| Compound | Space group | Case | Functional | Remark | Conduction band minimum below the vacuum level [eV] | lab value |
|---|---|---|---|---|---|---|
| CdZnS2 | - | (11-20) film, about 8 Å thick (on the ordered crystal's own axes) | WC | - | 4.00 | - |
| rhombohedral BiSb (bismuth antimonide) | R3m | (11-20) face, film thickness 11.2 Å | LDA | - | 4.54 | - |
| SnBiSbSe4 | R3m | sheet, 1 layer | vdW-DF-cx | doubtful | 5.07 | - |
| wurtzite cadmium telluride | - | (11-20) face, film thickness 9.2 Å | PBEsol | - | 3.76 | CdTe (F-43m): electron affinity = 4.28 eV (p-type) |
| orthorhombic cadmium palladium oxide CdPdO2 | Pmna | (1 1 0) face, film thickness 3.5 Å | PBEsol | - | 4.87 | - |
| hexagonal InS (indium monosulfide) | P-6m2 | freestanding sheet, 4L | LDA | - | 5.21 | - |
| monoclinic HfZrO4 (HZO) | P2_1/m | (0 1 0) face, film thickness 7.2 Å | PBE | - | 2.31 | - |
| 2H-SiC | P63mc | (11-20) surface, 9.2 Å film, hydrogen-capped | PBE | - | 2.25 | - |
| α-As2Te3 | C2/m | (100) surface, 13.9 Å film | PBE | - | 4.29 | - |
| BiSbTe3 | - | sheet | LAK | - | 4.14 | - |
| rhombohedral calcium lead sulfide CaPbS2 | R-3m | (11-20) face, film thickness 6.1 Å | LDA | - | 3.88 | - |
| alpha-cristobalite silicon dioxide | - | (1 0 0) face, film thickness 5.0 Å | revTPSS | - | 2.56 | SiO2 (amorphous): electron affinity = 0.9 eV (298 K) |
| trigonal MgSiN2 (magnesium silicon nitride) | P3m1 | (11-20) face, film thickness 6.2 Å | r2SCAN | - | 2.91 | - |
| ZrSiN2F2 | - | slab model of the (010) surface, ~7 Å thick, indexed on the ordered crystal's axes, outermost F replaced by Br | PBEsol | - | 3.03 | - |
| GaSe (gallium(II) selenide) | - | freestanding sheet | PBEsol | - | 3.78 | - |
| chalcopyrite copper indium sulfide | I-42d | (1 1 0) face, film thickness 5.9 Å | PBEsol | - | 4.21 | CuInS2 (chalcopyrite, I-42d): electron affinity = 4.04 eV |
| orthorhombic AlH3 (aluminium hydride) | Pnnm | (1 0 0) face, film thickness 8.1 Å | r2SCAN | - | 2.66 | - |
| orthorhombic Ge2N2O | Cmc2_1 | (0 1 0) face, film thickness 11.6 Å | PBE | - | 4.62 | - |
| tetragonal lithium copper oxide LiCuO | I4/mmm | (1 1 0) face, film thickness 18.1 Å | PBEsol | - | 2.43 | - |
| SnBiSbTe4 | R3m | sheet, 2 layers | rev-vdW-DF2 | doubtful | 4.61 | - |
| monoclinic calcium magnesium hydride CaMgH4 | P2_1/m | (1 0 0) face, film thickness 11.5 Å | PBEsol | - | 3.29 | - |
| orthorhombic SiSn | Pmma | (0 0 1) face, film thickness: 12.1 Å, termination: H | PBEsol | - | 4.11 | - |
| InGa2As3 | Imm2 | (100) surface, 4.1 Å film | PBE | - | 3.66 | - |
| GeBiSbTe4 | R3m | sheet, 2 layers | optB88-vdW | doubtful | 4.43 | - |